transition-state theory on r²SCAN+rVV10 predicts that a full inhibitor layer of N,N-dimethylaniline (bound by PhNMe2 → PhNMe2*) on a-Al2O3 (7.2 OH/nm²) (1.11 nm² supercell, coverage of 0.9 molecules/nm²) (remark: this method missed its lab check on layers' densities and losses; another form might fill its gaps; one patch of a glass that a learned potential made; the slab has a lower form; this layer may not form) has a log10(k_des/s⁻¹) for molecular desorption at 150 °C of 4.3, a log10(k_des/s⁻¹) for molecular desorption at 250 °C of 7.2, a log10(k_des/s⁻¹) for molecular desorption at 350 °C of 9.1 and a log10(k_des/s⁻¹) for molecular desorption at 450 °C of 10.5.

PBE0-D3(BJ) gives the gas-phase reaction AuMe3(C2Me2) → AuMe3 + butyne (C2Me2: 2-butyne, butyne: 2-butyne) (remark: this method missed its lab check) a bond dissociation enthalpy at 298 K of 86.4 kJ mol⁻¹ and an entropy change of the reaction at 298 K and 1 bar of 170 J/(mol K).

DLPNO-CCSD(T)/CBS//B3LYP-D4 plus ωB97M-V/SMD solvation gives the aqueous reaction CH3C(O)OOH + SiH(GeH3)3 → CH3COOH + Si(OH)(GeH3)3 (undissociated molecules at 1 mol/L in pure water, no explicit solvent) (remark: checked against only a few measurements) a reaction Gibbs energy Δ_rG at 25 °C of -408.5 kJ mol⁻¹.

HISS gives Ge_In-H complex near the a-HfO2/a-In2O3 interface (distance from interface 1 into the amorphous In2O3: 3.1 Å) (remark: one site in one model; the same calculation in HSE06 missed its lab check) a thermodynamic transition level ε(+4/+2) relative to the valence band maximum of amorphous In2O3 of 1.94 eV.

r²SCAN + transition-state theory with r²SCAN vibrations gives interstitial Al in Al6Re [Cmcm] (remark: this method missed its lab check on diffusion in compounds) a log10 D_d ∥ c (defect diffusivity in cm²/s, T = 300 °C) of -6.2.

r²SCAN-D4//ωB97X-D3(BJ) predicts that the gas-phase dissociative ionization e⁻ + IrO2Cl2 → IrOCl2 + O⁺ + 2 e⁻ (remark: not checked against measurements) has a thermochemical threshold at 0 K of 17.33 eV.

HISS gives a Sn_Si-V_Si pair in c-silicon (overall spin moment 1 μB when the defect charge is -1, 0 μB when it is -2) (remark: it has rearranged away from the named sites; such values missed their lab check) an emission FWHM at 0 K for electron capture in charge state -1 of 0.09 eV and a full width at half maximum of the emission band at 0 K for hole capture at charge -2 of 0.09 eV.

rev-vdW-DF2 predicts that the Ru adatom on I-precovered Ru(0001) (5.9 I/nm²) (1.02 nm² of surface per periodic cell) (remark: this method missed its lab check on clean surfaces) has an E_form relative to bulk Ru of 1.51 eV and an E_ads − E_ads(clean surface), positive if weaker of 0.17 eV.

LAK on r²SCAN geometries predicts that an O atom (bonded to 3 In and 1 Ga at 1.86 to 2.46 Å) in amorphous oxide with a metal composition of In:Ga:Zn = 5:1:3 (defect-free quenched configuration #4) (remark: such values missed their lab check; a learned potential made the glass) has a ¹⁷O QCC (C_Q) of 2.96 MHz.

r²SCAN+rVV10 predicts that pseudomorphic Al on bare θ-TaN(0001), ending in Ta has an ε_∥ vs. own fcc (111) (+ tensile, − compressive) of 3.9 %.

HSE06 gives O interstitial in amorphous In-Ga-Zn-O (In:Ga:Zn = 3:2:1) (at a site where it rests at charge 0 as a peroxide ion, with O bonded to Ga at 1.93 Å, In at 2.28 Å, and O bonded to In at 2.25 Å, Fermi level at the conduction band minimum, against ½O2) (remark: a learned potential made the glass; not checked against measurements, and a related check on crystals missed; one site in one model; includes a lasting rearrangement of the glass) an energy of formation for charge state 0 of 0.69 eV.

HSE06-D3//r²SCAN+rVV10 gives the H2O + clean bixbyite In2O3(111) system (molecular adsorbate, areal density 0.56 nm⁻²) an E_ad (negative values indicate attraction to the surface) of -0.92 eV.

r2SCAN gives interstitial Ga in wurtzite GaN [P63mc] (net spin 0 μB at charge +3 and 1 μB at charge +2) (remark: such barriers missed their lab check, and real ones can be far lower) a classical activation energy for hole capture at charge +2, from the CC diagram of 0.18 eV.

HSE06 predicts that the Al_Ti defect in PZT 50/50 [R3m, No. 160] has a nearest-neighbor Al-O distance (charge state +1) of 1.81 Å, a displacement of Al from the lattice site in charge state +1 of 0.33 Å, a nearest-neighbor Al-O distance (charge state -1) of 1.92 Å and a displacement of Al from the lattice site in charge state -1 of 0.07 Å.

rev-vdW-DF2 gives the (CH3)3CN/MoSi2(110) adlayer (tetragonal, Mo/Si-terminated substrate) (1.25 nm² of surface per periodic cell) a work function at an adsorbate density of 0.8 nm⁻² of 3.92 eV, an average Bader charge per adsorbate at a coverage of 0.8 nm⁻² of -1.39 e, a work function at an adsorbate density of 1.6 nm⁻² of 3.52 eV, an average Bader charge per adsorbate at a coverage of 1.6 nm⁻² of -1.39 e, a work function at an adsorbate density of 2.4 nm⁻² of 3.25 eV and an average Bader charge per adsorbate at a coverage of 2.4 nm⁻² of -1.42 e.

r2SCAN predicts that (100) cleavage of rhodium aluminide [Pm-3m, No. 221] (stepped cut, 4.21 × 4.21 Å cell) (remark: not checked against measurements; r2SCAN probably overstates the clean faces' magnetism) has a relaxed W_sep (two-surface total, lowest-energy r2SCAN geometry found) of 4.90 J/m2.

CCSD(T)//ωB97X-D3(BJ) predicts that the gas-phase dissociation CH2CHO → C2H3 + O (parent molecule: vinoxy radical) (remark: not checked against measurements) has a BDE(0 K) of 5.37 eV.

r²SCAN on r²SCAN+rVV10 geometries gives a C atom (in C2F3O2; bonded to 2 O and C) of reacted CF3COOH (split into C2F3O2 (on Hf) and H (on O)) on OH-terminated m-HfO2(-111) (terminal OH: 2.3 nm⁻², bridging OH: 2.3 nm⁻²) (adsorbed at an areal density of 0.76/nm²) (remark: other products may be lower; less sure, as electrons probably drifted into a level that the hole pulls down) a Bader charge of C with the core hole (hole charge included) of 0.58 e and a core-hole-induced increase in the adsorbate's Bader electron count (overestimates CT) of 0.32.

r²SCAN with semicore states gives a Ga atom (bonded to 4 O at 1.80 to 1.88 Å) in amorphous oxide with a metal composition of In:Ga:Zn = 2:1:2 (defect-free quenched configuration #4) (remark: such values missed their lab check; a learned potential made the glass) a C_Q (e²qQ/h) of ⁷¹Ga of -16.6 MHz.

r2SCAN gives a Ga atom (bonded to 4 O; 2.80 Å from the defect) at interstitial H (charge -1; as H on metal; nearest metals In at 1.8 Å, In at 1.9 Å, Ga at 2.8 Å, In at 3.4 Å and Ga at 3.5 Å) in amorphous oxide with a metal composition of In:Ga:Zn = 2:1:1 (remark: such values missed their lab check; a learned potential made the glass; usually not the lowest form at this charge) a C_Q (e²qQ/h) of ⁷¹Ga of 18.2 MHz and an EFG tensor asymmetry of 0.54.

RPBE//r²SCAN+rVV10 predicts that the reaction Y* + 3 F* + Hacac(g) → Y vacancy + YF2(acac)(g) + HF(g) at a top Y atom (originally bonded to 3 O and 3 F) on fluorinated bixbyite Y2O3(111), with 3.1 F per nm² (1.94 nm² cell) (remark: r2SCAN+rVV10 missed its lab check on which materials etch) has an overall reaction energy per removed atom of 5.49 eV.

ωB97M-V//ωB97X-D3(BJ) gives the gas-phase DEA reaction SiHBr + e⁻ → SiH⁻ + Br (remark: not checked against measurements) a thermochemical threshold at 0 K of 2.62 eV.

r2SCAN predicts that F on O's site in amorphous In-Ga-Zn oxide (In:Ga:Zn = 1:1:2) (at an O site originally bonded to Ga at 1.92 Å, Zn at 1.94 Å, Zn at 2.03 Å, In at 2.20 Å, Fermi level at the conduction band minimum, against ½F2 and ½O2) (remark: a learned potential made the glass; not checked against measurements; one site in one model) has an energy of formation for charge state +1 of -0.87 eV.

r2SCAN predicts that Zr3NiO [Cmcm, No. 63] (structure optimized with r2SCAN, axes chosen so that b > c > a) has a ballistic conductance per unit area across the (001) plane of 0.405 ×10¹⁵ S/m², a ballistic conductance per unit area across the (100) plane of 0.545 ×10¹⁵ S/m², a ballistic conductance per unit area across the (010) plane of 0.411 ×10¹⁵ S/m², a ballistic conductance per unit area across the (110) plane of 0.532 ×10¹⁵ S/m², a ballistic conductance per unit area across the (101) plane of 0.553 ×10¹⁵ S/m² and a ballistic conductance per unit area across the (011) plane of 0.445 ×10¹⁵ S/m².